Relaxed structures from a DFT study of interstitial Pt in Mg3CdTe4 (P-43m)

They can include metastable forms and reference structures, such as a clean host or a free molecule. Learned potentials proposed many of the starting structures, and made any amorphous part.

A periodic cell (Cd6Mg18PtTe24, charge +2, net moment 2 μB), relaxed in HSE06:
49
Lattice="6.4584 -6.4584 6.4584 6.4584 -6.4584 -6.4584 6.4584 12.9167 0" pbc="T T T"
Te 8.02 -4.75 -4.755
Te 11.228 -1.561 -4.759
Te 11.304 4.828 -4.813
Pt 10.19 -3.722 -3.73
Mg 9.748 -6.553 -3.291
Mg 9.681 6.465 -3.255
Mg 9.6 0.123 -3.151
Mg 12.928 3.234 -3.224
Mg 6.318 -3.135 -3.148
Te 8.107 -8.06 -1.667
Te 1.705 -1.695 -1.66
Te 14.538 -1.66 -1.657
Te 4.865 1.585 -1.675
Te 8.148 4.744 -1.675
Te 11.283 -11.274 -1.619
Te 11.224 -4.758 -1.568
Te 8.058 -1.604 -1.649
Te 11.306 1.652 -1.631
Te 11.253 8.067 -1.626
Cd 6.684 6.558 -0.194
Mg 3.317 3.147 -0.085
Mg 16.168 -3.201 -0.014
Cd 6.457 0 0.02
Cd 12.928 -0.008 -0.03
Mg 9.744 3.224 0.032
Mg 16.1 3.221 -0.021
Cd 12.911 6.446 -0.019
Mg 9.691 9.633 0.04
Cd 13.097 -6.636 0.1
Mg 9.582 -3.126 0.079
Te 11.228 -8.065 1.583
Te 8.069 -4.835 1.619
Te 14.531 -4.776 1.589
Te 4.865 -1.681 1.619
Te 11.295 -1.614 1.617
Te 8.145 1.585 1.616
Te 14.548 1.613 1.608
Te 11.32 4.821 1.646
Te 8.092 8.054 1.683
Mg 9.662 -6.434 3.205
Mg 6.47 -3.27 3.232
Mg 12.883 -3.217 3.202
Mg 9.736 -0.011 3.236
Mg 6.57 3.167 3.167
Mg 12.933 3.195 3.208
Mg 9.72 6.419 3.238
Te 8.153 -1.692 4.808
Te 11.291 1.624 4.848
Cd 12.814 6.259 6.256

A periodic cell (Cd6Mg18PtTe24, charge +4), relaxed in DD-RSH-CAM:
49
Lattice="6.4584 -6.4584 6.4584 6.4584 -6.4584 -6.4584 6.4584 12.9167 0" pbc="T T T"
Te 8.16 1.588 -4.756
Te 11.273 4.835 -4.703
Te 7.939 -4.383 -4.482
Te 11.465 -2.044 -4.518
Mg 5.642 -3.194 -3.274
Mg 9.628 -6.412 -3.206
Mg 9.746 -0.052 -3.2
Mg 12.918 3.225 -3.203
Mg 9.54 6.41 -3.228
Pt 9.687 -3.163 -3.026
Te 11.535 -4.576 -1.954
Te 7.801 -1.857 -1.906
Te 8.041 -8.012 -1.684
Te 11.34 1.546 -1.682
Te 4.745 1.618 -1.65
Te 11.33 -11.141 -1.618
Te 8.056 4.677 -1.626
Te 8.094 11.269 -1.64
Te 14.815 -1.561 -1.517
Te 11.024 8.006 -1.521
Cd 6.87 6.791 -0.326
Mg 9.852 3.231 -0.092
Mg 15.988 3.223 -0.09
Mg 9.691 -3.235 -0.032
Cd 12.97 -0.025 -0.019
Mg 3.225 3.24 -0.036
Cd 12.868 6.468 -0.017
Mg 16.245 -3.267 0.108
Mg 9.593 9.714 0.101
Cd 13.201 -6.775 0.322
Cd 6.174 0.321 0.32
Te 10.967 -7.888 1.469
Te 8.016 -4.717 1.534
Te 11.357 -1.745 1.536
Te 8.411 1.433 1.468
Te 14.534 1.635 1.624
Te 11.299 4.819 1.629
Te 4.752 -1.591 1.694
Te 8.109 8.077 1.756
Mg 9.474 -6.329 3.217
Mg 12.88 -3.303 3.213
Mg 6.488 -3.157 3.207
Mg 9.901 -0.128 3.215
Mg 7.274 3.193 3.179
Mg 12.915 3.222 3.188
Mg 9.838 6.504 3.239
Te 8.157 -1.607 4.8
Te 11.287 1.635 4.829
Cd 12.512 6.108 6.126

A periodic cell (Cd6Mg18PtTe24, charge +3, net moment 1 μB), relaxed in DD-RSH-CAM:
49
Lattice="6.4584 -6.4584 6.4584 6.4584 -6.4584 -6.4584 6.4584 12.9167 0" pbc="T T T"
Te 7.706 -4.959 -4.997
Te 8.104 1.681 -4.826
Te 11.3 4.791 -4.79
Te 11.133 -1.911 -4.449
Pt 9.294 -3.524 -3.594
Mg 9.638 -6.427 -3.329
Mg 9.726 6.468 -3.257
Mg 6.269 -3.206 -3.197
Mg 9.747 0.227 -3.155
Mg 6.462 3.242 -3.201
Mg 13 3.296 -3.219
Te 11.13 -4.375 -1.978
Te 8.207 -1.695 -1.78
Te 8.176 -8.03 -1.662
Te 1.708 -1.702 -1.692
Te 8.194 4.742 -1.659
Te 14.736 -1.588 -1.608
Te 4.84 1.624 -1.647
Te 11.421 1.695 -1.616
Te 11.25 8.082 -1.594
Cd 6.871 6.779 -0.384
Cd 6.502 -6.448 -0.042
Mg 3.245 -3.229 0.043
Mg 16.214 -3.236 0.032
Cd 13.018 -0.001 -0.033
Mg 3.199 3.12 -0.017
Mg 16.13 3.216 -0.033
Mg 9.838 3.253 0.011
Mg 9.7 -3.12 0.149
Cd 6.363 0.088 0.096
Cd 13.289 -6.843 0.331
Te 8.263 1.54 1.542
Te 11.199 -8.056 1.62
Te 8.104 -4.786 1.605
Te 11.4 -1.609 1.636
Te 14.61 1.622 1.62
Te 11.369 4.851 1.628
Te 4.837 -1.621 1.655
Te 8.119 8.1 1.679
Mg 9.641 -6.397 3.224
Mg 6.492 -3.227 3.211
Mg 9.814 -0.031 3.224
Mg 6.909 3.246 3.19
Mg 12.968 3.208 3.154
Mg 9.779 6.475 3.168
Te 4.819 -4.76 4.764
Te 8.191 -1.671 4.782
Te 11.298 1.666 4.802
Cd 12.6 6.105 6.067

A periodic cell (Cd6Mg18PtTe24, charge +2), relaxed in DD-RSH-CAM with forces of up to 0.33 eV/Å left:
49
Lattice="6.4584 -6.4584 6.4584 6.4584 -6.4584 -6.4584 6.4584 12.9167 0" pbc="T T T"
Te 7.653 -4.816 -4.855
Te 8.123 1.656 -4.847
Te 11.35 4.821 -4.783
Te 11.259 -1.87 -4.49
Pt 9.679 -3.821 -3.854
Mg 9.728 -6.478 -3.283
Mg 9.711 6.47 -3.262
Mg 12.969 3.243 -3.195
Mg 6.267 -3.082 -3.126
Mg 9.662 0.051 -3.15
Te 11.252 -4.468 -1.894
Te 8.143 -8.045 -1.666
Te 1.723 -1.702 -1.706
Te 4.834 1.637 -1.669
Te 8.179 4.725 -1.692
Te 8.011 -1.552 -1.631
Te 11.332 1.643 -1.648
Te 11.227 8.092 -1.606
Te 14.78 -1.532 -1.524
Cd 6.763 6.617 -0.279
Cd 6.483 -6.434 -0.04
Mg 9.638 -3.097 -0.018
Cd 12.953 0.019 -0.016
Mg 3.297 3.181 -0.045
Mg 9.787 3.216 0.015
Mg 16.128 3.228 -0.034
Mg 16.256 -3.238 0.059
Cd 6.416 0.067 0.051
Mg 9.675 9.657 0.054
Cd 13.154 -6.686 0.156
Te 11.19 -8.01 1.58
Te 8.106 -4.765 1.567
Te 4.823 -1.635 1.628
Te 11.334 -1.637 1.595
Te 8.203 1.602 1.613
Te 14.59 1.634 1.617
Te 11.35 4.833 1.617
Te 8.094 8.048 1.692
Mg 9.639 -6.368 3.197
Mg 6.494 -3.212 3.179
Mg 12.906 -3.235 3.196
Mg 9.779 -0.025 3.197
Mg 12.95 3.206 3.178
Mg 9.81 6.477 3.201
Mg 6.923 3.306 3.297
Te 4.866 -4.755 4.794
Te 8.176 -1.667 4.782
Te 11.307 1.626 4.82
Cd 12.765 6.202 6.164

A periodic cell (Cd6Mg18PtTe24, charge +1, net moment 1 μB), relaxed in DD-RSH-CAM with forces of up to 0.13 eV/Å left:
49
Lattice="6.4584 -6.4584 6.4584 6.4584 -6.4584 -6.4584 6.4584 12.9167 0" pbc="T T T"
Te 7.846 -4.799 -4.84
Te 11.31 4.821 -4.805
Te 11.318 -1.615 -4.715
Pt 9.979 -3.859 -3.889
Mg 9.779 -6.474 -3.253
Mg 6.358 -3.107 -3.163
Mg 9.671 0.071 -3.196
Mg 12.954 3.239 -3.22
Mg 9.703 6.48 -3.248
Te 8.139 -8.054 -1.677
Te 1.71 -1.682 -1.692
Te 4.855 1.634 -1.673
Te 8.157 4.771 -1.671
Te 11.318 -4.684 -1.647
Te 8.084 -1.58 -1.635
Te 14.65 -1.608 -1.617
Te 11.316 1.659 -1.636
Te 11.267 8.103 -1.629
Cd 6.588 6.464 -0.103
Mg 9.683 -9.669 -0.02
Cd 13.019 -6.527 -0.009
Cd 6.483 -6.448 -0.033
Mg 16.195 -3.229 0.011
Mg 9.67 -3.144 0.017
Cd 6.459 0.042 0.026
Cd 12.953 0.001 -0.031
Mg 3.334 3.231 -0.044
Mg 9.746 3.229 0.022
Mg 9.69 9.66 0.03
Te 11.256 -8.03 1.583
Te 8.105 -4.794 1.599
Te 14.558 -4.804 1.599
Te 4.849 -1.651 1.621
Te 11.314 -1.607 1.625
Te 8.144 1.638 1.641
Te 14.582 1.638 1.609
Te 11.334 4.833 1.631
Te 8.096 8.069 1.655
Mg 9.682 -6.407 3.193
Mg 6.492 -3.23 3.208
Mg 12.925 -3.219 3.194
Mg 9.736 0.008 3.225
Mg 12.941 3.199 3.2
Mg 6.611 3.267 3.24
Mg 9.743 6.465 3.209
Te 4.84 -4.787 4.805
Te 8.155 -1.662 4.8
Te 11.316 1.624 4.839
Cd 12.823 6.276 6.255

A periodic cell (Cd6Mg18PtTe24), relaxed in DD-RSH-CAM:
49
Lattice="6.4584 -6.4584 6.4584 6.4584 -6.4584 -6.4584 6.4584 12.9167 0" pbc="T T T"
Te 7.977 -4.825 -4.828
Te 11.284 -1.521 -4.833
Te 8.087 1.639 -4.831
Te 11.288 4.806 -4.839
Pt 10.283 -3.817 -3.806
Mg 9.711 -6.416 -3.257
Mg 9.709 6.463 -3.258
Mg 6.434 -3.205 -3.196
Mg 9.666 0.026 -3.201
Mg 12.923 3.23 -3.229
Te 8.122 -8.089 -1.669
Te 1.684 -1.679 -1.678
Te 14.547 -1.671 -1.661
Te 8.14 4.777 -1.683
Te 8.074 -1.61 -1.619
Te 4.829 1.632 -1.649
Te 11.291 1.647 -1.631
Te 11.269 8.084 -1.629
Te 11.289 -4.838 -1.52
Cd 6.565 6.472 -0.104
Mg 9.684 -9.684 -0.013
Cd 13.025 -6.576 0.015
Cd 6.483 -6.472 -0.027
Mg 3.248 -3.242 0.023
Mg 9.662 -3.202 0.011
Mg 16.14 -3.239 -0.008
Cd 6.442 0.028 0.038
Cd 12.93 -0.022 -0.03
Mg 3.274 3.182 0.047
Mg 9.709 3.219 0.02
Te 11.27 -8.095 1.629
Te 8.082 -4.821 1.633
Te 11.28 -1.621 1.631
Te 14.561 1.624 1.615
Te 11.296 4.829 1.632
Te 8.098 8.085 1.64
Te 4.825 -1.647 1.651
Te 8.114 1.643 1.653
Mg 9.697 -6.436 3.207
Mg 6.454 -3.245 3.232
Mg 12.894 -3.236 3.204
Mg 9.699 0 3.233
Mg 6.416 3.203 3.206
Mg 12.922 3.212 3.2
Mg 9.68 6.436 3.226
Te 8.156 -1.701 4.806
Te 11.295 1.638 4.818
Te 11.269 8.082 4.814
Cd 12.899 6.36 6.352

A periodic cell (Cd6Mg18PtTe24, charge -1, net moment 1 μB), relaxed in DD-RSH-CAM:
49
Lattice="6.4584 -6.4584 6.4584 6.4584 -6.4584 -6.4584 6.4584 12.9167 0" pbc="T T T"
Cd 12.897 6.385 -6.374
Te 8.085 -4.852 -4.789
Te 11.285 -1.634 -4.841
Te 8.087 1.609 -4.827
Te 11.207 4.773 -4.782
Mg 9.6 6.531 -3.299
Mg 6.45 -3.297 -3.156
Mg 9.683 -0.032 -3.232
Mg 12.842 3.168 -3.216
Mg 9.624 -6.52 -3.131
Pt 11.957 -7.421 -2.281
Te 8.104 4.822 -1.657
Te 11.248 -4.718 -1.644
Te 8.117 -1.67 -1.63
Te 14.52 -1.659 -1.617
Te 11.254 1.568 -1.606
Te 4.811 1.677 -1.64
Te 14.382 4.805 -1.63
Te 11.232 8.048 -1.597
Te 8.061 11.247 -1.596
Mg 10.462 -8.91 -0.766
Cd 6.471 0.016 -0.069
Mg 16.133 -3.255 -0.026
Mg 3.206 3.208 0.041
Mg 9.687 3.22 -0.018
Cd 6.455 6.451 -0.034
Mg 9.661 9.663 0.024
Cd 12.841 -6.532 0.129
Mg 9.682 -3.216 0.074
Cd 13.032 0.09 0.093
Cd 12.862 6.448 0.074
Te 14.716 1.791 1.503
Te 4.837 -1.604 1.562
Te 11.322 -1.603 1.627
Te 8.087 1.637 1.623
Te 8.07 -4.819 1.673
Te 11.255 4.761 1.674
Te 8.073 8.068 1.661
Te 11.234 -8.137 1.827
Mg 12.919 -3.221 3.214
Mg 9.726 0.024 3.208
Mg 6.454 3.237 3.217
Mg 13.012 3.155 3.155
Mg 9.653 6.396 3.24
Mg 9.631 -6.45 3.302
Mg 6.392 -3.283 3.319
Te 8.203 -1.635 4.795
Te 11.31 1.66 4.797
Te 11.276 7.931 4.838

A periodic cell (Cd6Mg18PtTe24, charge -2), relaxed in DD-RSH-CAM:
49
Lattice="6.4584 -6.4584 6.4584 6.4584 -6.4584 -6.4584 6.4584 12.9167 0" pbc="T T T"
Te 7.833 -5.108 -5.09
Te 11.21 4.694 -4.907
Te 8.22 1.513 -4.638
Mg 9.814 6.501 -3.298
Mg 9.691 -5.965 -3.189
Mg 6.883 -3.309 -3.203
Mg 12.433 -3.274 -3.2
Pt 9.687 -3.221 -3.209
Mg 9.791 -0.384 -3.175
Mg 12.936 3.248 -3.226
Te 8.193 4.812 -1.776
Te 8.156 -8.007 -1.701
Te 4.926 -4.776 -1.666
Te 14.446 -1.736 -1.714
Te 11.291 1.581 -1.666
Te 4.742 1.727 -1.566
Te 7.933 -1.454 -1.401
Te 11.578 -5.138 -1.315
Mg 9.746 -3.293 -0.38
Cd 6.66 6.667 -0.279
Mg 9.746 -9.621 -0.053
Cd 6.501 -6.454 -0.009
Mg 16.012 -3.353 -0.042
Mg 3.375 -3.113 -0.021
Cd 12.929 -0.056 -0.018
Mg 9.646 3.153 -0.03
Cd 6.312 0.186 0.196
Cd 13.191 -6.771 0.258
Mg 3.277 3.168 0.479
Te 5.09 5.07 1.39
Te 14.613 1.62 1.549
Te 8.16 8.215 1.549
Te 8.171 -4.776 1.563
Te 11.243 -1.716 1.556
Te 11.246 4.821 1.564
Te 11.359 -8.267 1.793
Te 4.754 -1.526 1.808
Te 8.045 1.749 1.782
Mg 12.927 3.213 3.085
Mg 9.559 6.398 3.15
Mg 9.767 -6.414 3.183
Mg 12.889 -3.281 3.205
Mg 6.517 -3.206 3.205
Mg 9.637 -0.092 3.186
Te 11.241 1.683 4.669
Te 14.607 4.752 4.674
Te 11.185 8.083 4.663
Te 8.26 -1.823 4.898
Cd 12.707 6.231 6.161

A periodic cell (Cd6Mg18PtTe24, charge +4, net moment 2 μB), relaxed in DD-RSH-CAM with forces of up to 0.10 eV/Å left:
49
Lattice="6.4584 -6.4584 6.4584 6.4584 -6.4584 -6.4584 6.4584 12.9167 0" pbc="T T T"
Te 8.015 -4.785 -4.854
Te 11.286 4.82 -4.76
Te 10.894 -2.105 -4.364
Mg 9.635 -6.61 -3.237
Mg 6.157 -3.24 -3.222
Mg 9.661 0.249 -3.196
Mg 12.942 3.255 -3.223
Mg 9.664 6.455 -3.24
Pt 9.305 -3.557 -2.928
Te 11.313 -4.692 -1.785
Te 8.038 -1.599 -1.722
Te 4.85 1.617 -1.712
Te 8.12 4.749 -1.655
Te 11.309 -11.2 -1.623
Te 1.69 -1.662 -1.643
Te 14.668 -1.559 -1.612
Te 11.352 1.656 -1.635
Te 14.534 4.827 -1.608
Te 11.214 8.053 -1.586
Cd 6.897 6.844 -0.378
Mg 3.181 3.174 -0.219
Mg 16.213 -3.177 0
Cd 12.985 0.034 -0.014
Mg 16.078 3.187 -0.01
Mg 9.811 3.286 -0.029
Cd 12.897 6.45 0.006
Mg 9.68 9.68 0.033
Mg 9.657 -3.189 0.126
Cd 6.231 0.239 0.249
Cd 13.193 -6.748 0.28
Te 11.174 -8.057 1.593
Te 8.073 -4.811 1.608
Te 14.539 -4.732 1.583
Te 11.326 -1.615 1.567
Te 8.246 1.604 1.551
Te 4.829 -1.661 1.657
Te 14.555 1.634 1.665
Te 11.313 4.838 1.656
Te 8.134 8.114 1.711
Mg 9.617 -6.425 3.214
Mg 6.493 -3.241 3.223
Mg 12.891 -3.176 3.194
Mg 9.809 0.001 3.19
Mg 6.855 3.246 3.212
Mg 12.93 3.242 3.202
Mg 9.789 6.491 3.221
Te 8.122 -1.577 4.737
Te 11.276 1.663 4.82
Cd 12.65 6.172 6.185

A periodic cell (Cd6Mg18PtTe24, charge +2, net moment 2 μB), relaxed in DD-RSH-CAM:
49
Lattice="6.4584 -6.4584 6.4584 6.4584 -6.4584 -6.4584 6.4584 12.9167 0" pbc="T T T"
Te 8.031 -4.746 -4.751
Te 11.223 -1.572 -4.755
Te 11.3 4.824 -4.812
Pt 10.194 -3.726 -3.735
Mg 9.743 -6.563 -3.285
Mg 9.682 6.463 -3.257
Mg 9.601 0.127 -3.151
Mg 12.927 3.234 -3.226
Mg 6.315 -3.137 -3.148
Te 8.107 -8.07 -1.667
Te 1.707 -1.698 -1.663
Te 14.548 -1.661 -1.656
Te 8.065 -1.61 -1.655
Te 4.862 1.589 -1.678
Te 8.15 4.742 -1.677
Te 11.278 -11.272 -1.623
Te 11.221 -4.754 -1.58
Te 11.303 1.657 -1.633
Te 11.247 8.07 -1.63
Cd 6.679 6.556 -0.19
Mg 3.311 3.153 -0.095
Mg 16.169 -3.203 -0.012
Cd 6.459 -0.001 0.018
Cd 12.928 -0.007 -0.029
Mg 9.743 3.226 0.031
Mg 16.102 3.219 -0.019
Cd 12.909 6.446 -0.018
Mg 9.69 9.634 0.039
Cd 13.093 -6.631 0.098
Mg 9.583 -3.127 0.082
Te 11.225 -8.069 1.587
Te 8.073 -4.831 1.624
Te 14.534 -4.774 1.593
Te 4.861 -1.683 1.623
Te 11.291 -1.618 1.622
Te 8.147 1.59 1.619
Te 14.553 1.617 1.613
Te 11.315 4.817 1.651
Te 8.096 8.059 1.684
Mg 9.662 -6.436 3.205
Mg 6.468 -3.272 3.234
Mg 12.886 -3.217 3.201
Mg 9.737 -0.009 3.236
Mg 6.58 3.173 3.172
Mg 12.933 3.195 3.208
Mg 9.719 6.421 3.236
Te 8.152 -1.691 4.8
Te 11.288 1.628 4.844
Cd 12.817 6.263 6.261

A periodic cell (Cd6Mg18PtTe24, charge +3, net moment 3 μB), relaxed in DD-RSH-CAM:
49
Lattice="6.4584 -6.4584 6.4584 6.4584 -6.4584 -6.4584 6.4584 12.9167 0" pbc="T T T"
Te 8.169 -4.716 -4.784
Te 11.187 -1.75 -4.754
Te 11.264 4.818 -4.748
Mg 9.663 -6.605 -3.228
Mg 6.254 -3.25 -3.228
Mg 9.712 0.17 -3.235
Mg 12.922 3.231 -3.206
Mg 9.64 6.463 -3.214
Pt 9.662 -3.251 -3.125
Te 11.291 -4.79 -1.722
Te 8.1 -1.647 -1.723
Te 4.841 1.601 -1.718
Te 11.287 -11.218 -1.624
Te 1.66 -1.649 -1.626
Te 14.609 -1.597 -1.609
Te 11.319 1.643 -1.616
Te 8.097 4.761 -1.629
Te 14.526 4.82 -1.616
Te 11.238 8.057 -1.607
Mg 3.231 3.237 -0.219
Cd 6.701 6.667 -0.19
Mg 16.182 -3.191 0.005
Cd 12.954 0.015 0.01
Mg 16.076 3.199 -0.003
Mg 9.763 3.261 -0.008
Cd 12.882 6.432 0.014
Mg 9.655 9.646 0.003
Mg 9.687 -3.229 0.09
Cd 13.125 -6.679 0.228
Cd 6.239 0.223 0.238
Te 11.194 -8.087 1.612
Te 8.076 -4.827 1.604
Te 14.55 -4.76 1.614
Te 4.811 -1.693 1.625
Te 11.298 -1.63 1.605
Te 8.184 1.631 1.605
Te 14.542 1.636 1.667
Te 11.292 4.817 1.672
Te 8.112 8.096 1.708
Mg 9.619 -6.451 3.208
Mg 6.472 -3.258 3.203
Mg 12.904 -3.195 3.205
Mg 9.756 -0.001 3.206
Mg 12.916 3.222 3.236
Mg 6.678 3.258 3.224
Mg 9.742 6.463 3.245
Te 8.075 -1.593 4.735
Te 11.261 1.638 4.843
Cd 12.669 6.224 6.253

A periodic cell (Cd6Mg18PtTe24, charge +1, net moment 1 μB), relaxed in r2SCAN+rVV10:
49
Lattice="6.4584 -6.4584 6.4584 6.4584 -6.4584 -6.4584 6.4584 12.9167 0" pbc="T T T"
Te 8.077 -4.693 -4.86
Te 11.17 -1.598 -4.873
Te 8.107 1.673 -4.837
Te 11.315 4.854 -4.826
Pt 10.351 -3.858 -3.513
Mg 9.719 -6.46 -3.329
Mg 9.695 6.481 -3.252
Mg 6.423 -3.17 -3.193
Mg 9.671 0.067 -3.191
Mg 12.948 3.254 -3.24
Te 8.137 -8.042 -1.681
Te 1.679 -1.656 -1.67
Te 14.532 -1.662 -1.667
Te 4.838 1.626 -1.673
Te 8.133 4.781 -1.682
Te 4.832 -4.831 -1.648
Te 8.066 -1.574 -1.636
Te 17.732 1.636 -1.626
Te 11.328 1.658 -1.648
Te 11.304 -4.809 -1.364
Mg 3.238 3.235 -0.128
Cd 6.581 6.48 -0.112
Cd 6.474 -6.458 -0.029
Mg 16.162 -3.187 -0.011
Cd 6.435 0.035 0.018
Cd 12.948 0.009 -0.025
Mg 9.74 3.239 -0.008
Mg 16.124 3.242 -0.026
Mg 9.689 9.65 -0.013
Cd 13.124 -6.648 0.11
Mg 9.598 -3.11 0.076
Te 11.259 -8.085 1.615
Te 8.068 -4.819 1.629
Te 4.818 -1.658 1.592
Te 11.3 -1.579 1.635
Te 14.557 1.645 1.618
Te 8.129 1.651 1.597
Te 11.306 4.839 1.629
Te 8.094 8.07 1.643
Mg 6.493 3.235 3.125
Mg 9.683 -6.431 3.2
Mg 6.411 -3.257 3.198
Mg 12.892 -3.221 3.198
Mg 9.72 0.058 3.21
Mg 12.918 3.226 3.209
Mg 9.694 6.438 3.228
Te 8.107 -1.647 4.705
Te 11.296 1.648 4.848
Cd 12.905 6.381 6.354

A periodic cell (Cd6Mg18PtTe24, charge -1, net moment 1 μB), relaxed in r2SCAN+rVV10:
49
Lattice="6.4584 -6.4584 6.4584 6.4584 -6.4584 -6.4584 6.4584 12.9167 0" pbc="T T T"
Te 7.919 -4.802 -4.835
Te 11.253 -1.461 -4.835
Te 11.26 4.807 -4.844
Mg 9.642 -6.389 -3.332
Mg 12.924 3.239 -3.254
Mg 9.685 6.453 -3.253
Mg 6.397 -3.179 -3.221
Mg 9.647 0.06 -3.213
Te 4.761 1.697 -1.802
Te 8.123 -8.092 -1.675
Te 14.537 -1.652 -1.661
Te 8.074 4.838 -1.658
Te 11.26 8.08 -1.657
Te 8.062 -1.603 -1.635
Te 11.291 1.673 -1.646
Te 11.296 -4.843 -1.533
Cd 13.015 -6.557 -0.072
Cd 6.387 0.081 -0.116
Mg 9.698 -9.689 -0.023
Cd 6.489 -6.463 -0.037
Mg 9.657 -3.196 0.002
Mg 16.127 -3.242 -0.021
Cd 12.921 -0.002 -0.029
Mg 9.691 3.264 -0.024
Cd 6.454 6.508 -0.044
Mg 9.662 9.674 -0.042
Mg 4.013 2.446 0.786
Te 11.25 -8.071 1.606
Te 8.046 -4.784 1.616
Te 14.529 -4.808 1.616
Te 4.802 -1.762 1.641
Te 11.252 -1.582 1.612
Te 14.556 1.64 1.617
Te 11.289 4.846 1.612
Te 8.085 8.093 1.614
Te 8.23 1.657 1.668
Pt 5.503 0.968 2.282
Mg 6.387 3.283 3.14
Mg 9.636 -6.439 3.161
Mg 12.904 -3.184 3.162
Mg 12.905 3.237 3.199
Mg 9.667 6.45 3.212
Mg 6.521 -3.147 3.311
Mg 9.613 -0.079 3.322
Te 11.265 1.663 4.781
Te 14.534 4.836 4.795
Te 11.258 8.096 4.78
Te 8.24 -1.791 4.965
Cd 12.862 6.456 6.415

A periodic cell (Cd6Mg18PtTe24, charge -1, net moment 1 μB), relaxed in r2SCAN+rVV10:
49
Lattice="6.4584 -6.4584 6.4584 6.4584 -6.4584 -6.4584 6.4584 12.9167 0" pbc="T T T"
Te 8.123 -4.847 -4.846
Te 8.123 1.601 -4.812
Te 11.322 4.82 -4.839
Mg 9.708 -6.507 -3.26
Mg 6.479 -3.268 -3.252
Mg 9.782 -0.069 -3.281
Mg 6.493 3.193 -3.218
Mg 12.97 3.238 -3.249
Mg 9.703 6.434 -3.25
Mg 12.138 -2.437 -2.44
Te 14.732 -1.683 -1.681
Te 4.858 1.568 -1.652
Te 11.266 1.767 -1.666
Te 8.151 4.79 -1.655
Te 11.295 8.067 -1.654
Te 8.117 -8.094 -1.633
Te 11.319 -4.989 -1.641
Te 8 -1.622 -1.617
Pt 10.635 -0.959 -0.954
Mg 9.791 -3.274 -0.064
Cd 13.032 -0.069 -0.077
Mg 3.248 3.18 -0.073
Cd 6.509 6.446 -0.077
Cd 12.974 -6.512 0.028
Cd 6.498 -6.439 0.015
Mg 16.193 -3.282 0.019
Mg 16.144 3.209 -0.002
Mg 9.699 9.673 -0.038
Cd 6.541 0.086 0.103
Mg 9.617 3.149 0.077
Te 4.844 4.806 1.464
Te 11.288 -8.139 1.631
Te 8.129 -4.797 1.633
Te 4.828 -1.665 1.594
Te 14.548 1.605 1.618
Te 11.306 4.816 1.596
Te 8.117 8.077 1.608
Te 11.269 -1.638 1.776
Te 7.954 1.789 1.781
Mg 9.702 -6.476 3.208
Mg 6.47 -3.211 3.215
Mg 9.6 0.084 3.163
Mg 12.901 3.214 3.201
Mg 9.749 6.461 3.189
Te 4.845 -4.811 4.814
Te 8.117 -1.653 4.801
Te 11.3 1.617 4.798
Te 14.549 4.805 4.791
Cd 6.47 -6.466 6.434
